{"formula": "Br atom loss from gaseous SbOBr₂ to form SbOBr", "xc": "CCSD(T)//ωB97X-D3(BJ)", "remark": "not checked against measurements", "BDE(0 K) [eV]": 0.99}
{"formula": "rearranged hydroxyl-terminated (OH) hexagonal La₂O₃(0001) slab in which Br atoms replace 7.5 OH groups per nm²", "case": "1.20 nm² cell", "xc": "r2SCAN+rVV10", "remark": "a rebuilt layer, which a real surface needn't reach", "Bader charge state (average net charge) of newly added Br attached to 3 La [e]": -0.78, "d_Br-La (avg.), added Br bound to 3 La [Å]": 3.267}
{"formula": "O segregated to the coincidence interface between Cu(001) and TiN(001)", "case": "one solute atom per 0.83 nm², matched at 13:9 surface cells, rotated by 33.7°, TiN strained by 1.5% and 1.5%", "xc": "PBEsol", "remark": "not checked against measurements; an idealized interface, with no sites tried inside the TiN", "min E_seg vs. interstitial solute in bulk Cu (E_seg < 0: segregation favored) [eV]": -1.93}
{"formula": "reaction [Fe(H₂O)₆]²⁺ + NH₂OH ⇌ [Fe(NH₂OH)(H₂O)₅]²⁺ + H₂O in aqueous solution", "case": "ligand, in any protonation state: hydroxylamine", "xc": "PBE0-D3(BJ)/SMD//B3LYP-D4 with 12 explicit outer waters", "remark": "the same calculation in ωB97M-V/SMD missed its lab check; the method's mean absolute error on like measurements is 2.2 log units", "log10 of the stability constant at 25 °C": 5.6}
{"formula": "4H-SiC", "case": "substitutional Y impurity at the C site, on the 2a site with 4 Si neighbours at a mean 1.89 Å", "xc": "DD-RSH-CAM", "minimum Y–C interatomic distance in charge state +5 [Å]": 2.47, "distance of the Y atom from the lattice site, charge +5 [Å]": 1.03, "minimum Y–C interatomic distance in charge state +4 [Å]": 2.46, "distance of the Y atom from the lattice site, charge +4 [Å]": 1.02, "minimum Y–Si interatomic distance in charge state +3 [Å]": 2.36, "distance of the Y atom from the lattice site, charge +3 [Å]": 1.01}
{"formula": "non-crystalline Si₄O₅N₂", "case": "one NH3 molecule", "xc": "r2SCAN on r2SCAN+rVV10 geometries", "remark": "not checked against measurements; a learned potential made the glass; in some cells a lower path may be missing, or one of the path's saddles is unconfirmed, so the barrier may be too low", "energy barrier for permeation from the gas phase to the highest saddle point on the most favourable path through the glass, median across 5 simulation cells [eV]": 1.19, "median diffusion barrier over 5 cells (highest point on the lowest-barrier path through the glass, relative to the lowest-energy site) [eV]": 2.10}
{"formula": "baddeleyite (ZrO₂)", "case": "substitutional C impurity at the O site paired with a substitutional Si impurity at the Zr site, charge +2, on the O site with 3 Zr at 2.05 to 2.16 Å", "xc": "r2SCAN", "remark": "such values missed their lab check, which had only other elements", "initial-state Zr 3d BE shift vs. pristine bulk (one atom, 2.7 Å from defect center) [eV]": 0.07, "initial-state Zr 3d BE shift vs. pristine bulk (one atom, 3.4 Å from defect center) [eV]": 0.52}
{"formula": "Al(CH₃)₂Cl adsorbate on Mo(321)", "xc": "RPBE//rev-vdW-DF2", "remark": "the same calculation in rev-vdW-DF2 missed its lab check; some starts fell apart, so it may be short-lived", "chemisorption or physisorption energy (negative if bound) [eV]": -1.40, "formation energy relative to Al(s), CH₄(g), HCl(g) and H₂(g) [eV]": -1.15}
{"formula": "m-HfO₂", "case": "substitutional Ir impurity at the Hf site, in its lowest form at each charge", "xc": "r2SCAN", "remark": "the spin is unsure; not checked against measurements", "P_min (q = +1, E_F at VBM), lowest principal value of the elastic dipole tensor P_ij (P > 0 for expansion) [eV]": -8.2, "middle eigenvalue of the elastic dipole tensor, charge state +1, E_F at the valence band maximum (positive for lattice expansion) [eV]": -7.3, "highest elastic dipole principal value for the defect with charge +1, Fermi level at the top of the valence band (expansion positive) [eV]": -3.6}
{"formula": "polar Pca2₁ phase of Hf₀.₅Zr₀.₅O₂ with 12.5 cat.% Ce", "case": "stress-free, one quasi-random Hf14Zr14Ce4O64 cell", "xc": "LDA", "remark": "not checked against measurements", "K_VRH [GPa]": 228, "Hill average of the shear modulus, μ_H [GPa]": 104}
{"formula": "low-density non-crystalline InGaZnO₄ (mass density 4.75 g/cm³)", "case": "O atom (bonded to 1 In and 2 Zn; 3.47 Å from the defect) at an O vacancy holding two H (charge 0; as two H on metals; the missing O was bonded to 2 In, 1 Ga and 1 Zn; nearest metals In at 2.0 Å, Ga at 2.3 Å, In at 2.5 Å, Zn at 2.5 Å and Zn at 3.4 Å)", "xc": "r2SCAN", "remark": "not checked against measurements; a learned potential made the glass; with the core hole its sign may differ", "O 1s BE shift (initial state only) vs. mean O BE of the defect-free film [eV]": -0.09, "O 1s binding energy shift in the initial-state approximation, relative to the same atom without the defect [eV]": -0.12}
{"formula": "β-Si₃N₄(0001) with mixed OH/NH termination (6.0 and 6.0 groups per nm², respectively)", "case": "reaction O-H* + MoO2Cl2 → O-MoO2Cl* + HCl at a full inhibitor layer of bis(dimethylamino)dimethylsilane (bound by SiMe2(NMe2)2 + H* → SiC4H12N* + C2H7N; 2.0 per nm²), 1.50 nm² cell, gas at 10 Pa", "xc": "transition-state theory on optB88-vdW//r2SCAN+rVV10", "remark": "not checked against measurements; an unconfirmed saddle; the slab has a lower form; with estimated vibrations", "activation energy of the reaction from the adsorbed state, from the local Arrhenius slope at 400 °C [eV]": 1.72, "log10(k/s⁻¹) from the adsorbed state at 400 °C": 0.4, "log10 of the reverse rate constant in s⁻¹ at 400 °C": 7.2, "decadic logarithm of the reaction probability per incident molecule at 400 °C": -13.3}